rev-vdW-DF2 predicts that the CH2C(CH)O + O → CH2C(C)O + OH reaction with all species adsorbed on Ru(10-11) (remark: not checked against measurements) has a reaction energy (each species adsorbed separately) of 0.10 eV. RPBE//rev-vdW-DF2 predicts that CH3NC(CH3)(O)NCH3* → CH3NC(CH3)O* + CH3N* on Rh(111) (remark: not checked against measurements) has a reaction energy (each species adsorbed separately) of -2.16 eV. rev-vdW-DF2//r²SCAN+rVV10 gives the reaction BuSH → SBu* + H* (by S-H scission; BuSH = butanethiol) on clean Cu(111) surface (0.88 nm² cell) (remark: not checked against measurements) a reaction energy (from the separated reactants to the adsorbed products, with the surface annealed) of -1.42 eV. RPBE//rev-vdW-DF2 gives CH2NH* dissociation to CHNH* + H* at the (321) surface of molybdenum (remark: not checked against measurements) a reaction energy (each species adsorbed separately) of -0.42 eV. RPBE//r²SCAN+rVV10 gives the reaction O-SiH2(NEt2)* + NH2 → O-SiH(NEt2)* + NH3 (hydrogen abstraction by a radical; following O-H* + SiH2(NEt2)2 → O-SiH2(NEt2)* + HNEt2; the grafted Si is bonded to one O of the surface) on (101) face of α-cristobalite (SiO2) bearing 4.9 single silanols (≡Si–OH) per square nanometre (1.63 nm² cell) (remark: not checked against measurements) a reaction energy (from the separated reactants to the separated products) of -0.86 eV, a reaction energy (from the separated reactants to the adsorbed products, before desorption) of -1.07 eV and a desorption energy of the gaseous product of 0.21 eV. optB88-vdW//r²SCAN+rVV10 gives the reaction [C5H7O2]* + Mo(PhEt)2 → [C5H7O2]Mo(PhEt)* + PhEt (Mo(PhEt)2 = bis(ethylbenzene)molybdenum) at a full inhibitor layer of acetylacetone (enol) (bound by Hacac → C5H7O2* + ½ H2; 3.4 per nm²), less one molecule per cell, on clean (100) surface of TiN (1.78 nm² cell) (remark: not checked against measurements) a reaction energy (from the separated reactants to the adsorbed products) of -0.06 eV and a reaction energy (from the separated reactants to the separated products) of 0.53 eV. optB88-vdW//r²SCAN+rVV10 gives the reaction H2 → H* + H* (with one H going to the surface's O) on W(110) surface covered by half a monolayer of oxygen on triply coordinated sites in a (2×1) pattern (1.13 nm² cell) (remark: not checked against measurements) a reaction energy (from the separated reactants to the adsorbed products) of 0.03 eV. RPBE//rev-vdW-DF2 predicts that the reaction cyclo[CH(SiH3)CHCHCHCH]* → (Cp)* + SiH3* on Ru/Si-terminated CsCl-type RuSi(110) (remark: not checked against measurements) has a reaction energy (each species adsorbed separately) of 0.13 eV. RPBE//rev-vdW-DF2 predicts that the reaction CHC* → CH* + C* on Al/Sc-terminated Al3Sc(111) (remark: not checked against measurements; an adsorbed atom has sunk below the surface) has a reaction energy (each species adsorbed separately) of -0.14 eV. RPBE//rev-vdW-DF2 predicts that the reaction cyclo[CH2CH2CH2CH2CH]* → cyclo[CH2CH2CH2CHCH]* + H* on Si-terminated C54-TiSi2(111) (remark: not checked against measurements) has a reaction energy (each species adsorbed separately) of 0.69 eV. r²SCAN+rVV10//rev-vdW-DF2 predicts that the reaction CNC(CH3)NCHO* → CNC(CH3)NCO* + H* on Ir(111) (remark: not checked against measurements) has a reaction energy (each species adsorbed separately) of -0.24 eV. optB88-vdW//rev-vdW-DF2 predicts that the reaction H2* + Cl* → HCl* + H* on Al-terminated γ-TiAl(110) (remark: not checked against measurements) has a reaction energy (each species adsorbed separately) of 0.64 eV.